Simulation summary

Task: estimate the binary-encounter-Bethe (BEB) theory on G0W0 levels//ωB97X-D3(BJ) result for gaseous AlH3(NEtMe2) (name: (ethyldimethylamine)trihydridoaluminium (DMEAA)) (remark: not checked against measurements).
Answer: ionization rate constant K_iz for Maxwellian electrons at T_e = 2 eV 4.7e-16 m³/s, ionization rate constant K_iz for Maxwellian electrons at T_e = 3 eV 3.9e-15 m³/s, ionization rate constant K_iz for Maxwellian electrons at T_e = 5 eV 2.5e-14 m³/s and ionization rate constant K_iz for Maxwellian electrons at T_e = 10 eV 1.3e-13 m³/s

Q: What does binary-encounter-Bethe (BEB) theory on G0W0 levels//ωB97X-D3(BJ) give for gaseous ZrCl4(AsH3) (name: (arsine)tetrachlorozirconium) (remark: not checked against measurements)?
A: The ionization rate constant K_iz for Maxwellian electrons at T_e = 2 eV is 4.5e-16 m³/s, the ionization rate constant K_iz for Maxwellian electrons at T_e = 3 eV is 4.5e-15 m³/s, the ionization rate constant K_iz for Maxwellian electrons at T_e = 5 eV is 3.2e-14 m³/s and the ionization rate constant K_iz for Maxwellian electrons at T_e = 10 eV is 1.7e-13 m³/s.

Task: estimate the binary-encounter-Bethe (BEB) theory on G0W0 levels//ωB97X-D3(BJ) result for gaseous GeHBr (name: bromogermylene) (remark: not checked against measurements).
Answer: ionization rate constant K_iz for Maxwellian electrons at T_e = 2 eV 4.2e-16 m³/s, ionization rate constant K_iz for Maxwellian electrons at T_e = 3 eV 3.1e-15 m³/s, ionization rate constant K_iz for Maxwellian electrons at T_e = 5 eV 1.8e-14 m³/s and ionization rate constant K_iz for Maxwellian electrons at T_e = 10 eV 7.9e-14 m³/s

Task: estimate the binary-encounter-Bethe (BEB) theory on G0W0 levels//ωB97X-D3(BJ) result for gaseous AgBr (name: silver monobromide) (remark: not checked against measurements).
Answer: ionization rate constant K_iz for Maxwellian electrons at T_e = 2 eV 5.7e-16 m³/s, ionization rate constant K_iz for Maxwellian electrons at T_e = 3 eV 3.8e-15 m³/s, ionization rate constant K_iz for Maxwellian electrons at T_e = 5 eV 2.1e-14 m³/s and ionization rate constant K_iz for Maxwellian electrons at T_e = 10 eV 8.9e-14 m³/s

Q: What does binary-encounter-Bethe (BEB) theory on Hartree-Fock orbitals with an ωB97M-V threshold give for gaseous WCl5(NCO) (name: pentachloro(isocyanato)tungsten) (remark: not checked against measurements)?
A: The ionization rate constant K_iz for Maxwellian electrons at T_e = 2 eV is 2.4e-16 m³/s and the ionization rate constant K_iz for Maxwellian electrons at T_e = 3 eV is 2.7e-15 m³/s.

Q: What does binary-encounter-Bethe (BEB) theory on G0W0 levels//ωB97X-D3(BJ) give for gaseous TaF4Cl (name: chlorotetrafluorotantalum) (remark: not checked against measurements)?
A: The ionization rate constant K_iz for Maxwellian electrons at T_e = 2 eV is 5e-17 m³/s, the ionization rate constant K_iz for Maxwellian electrons at T_e = 3 eV is 7.3e-16 m³/s, the ionization rate constant K_iz for Maxwellian electrons at T_e = 5 eV is 7.4e-15 m³/s and the ionization rate constant K_iz for Maxwellian electrons at T_e = 10 eV is 5.4e-14 m³/s.

Q: What does binary-encounter-Bethe (BEB) theory on G0W0 levels//ωB97X-D3(BJ) give for gaseous MoCl3(OiPr) (name: trichloro(isopropoxo)molybdenum) (remark: not checked against measurements)?
A: The ionization rate constant K_iz for Maxwellian electrons at T_e = 2 eV is 5.6e-16 m³/s, the ionization rate constant K_iz for Maxwellian electrons at T_e = 3 eV is 4.8e-15 m³/s, the ionization rate constant K_iz for Maxwellian electrons at T_e = 5 eV is 3.3e-14 m³/s and the ionization rate constant K_iz for Maxwellian electrons at T_e = 10 eV is 1.7e-13 m³/s.

Q: What does binary-encounter-Bethe (BEB) theory on G0W0 levels//ωB97X-D3(BJ) give for gaseous HfCp2(NH2)2 (name: diamidobis(cyclopentadienyl)hafnium) (remark: not checked against measurements)?
A: The ionization rate constant K_iz for Maxwellian electrons at T_e = 2 eV is 1.8e-15 m³/s, the ionization rate constant K_iz for Maxwellian electrons at T_e = 3 eV is 1.1e-14 m³/s, the ionization rate constant K_iz for Maxwellian electrons at T_e = 5 eV is 6e-14 m³/s and the ionization rate constant K_iz for Maxwellian electrons at T_e = 10 eV is 2.7e-13 m³/s.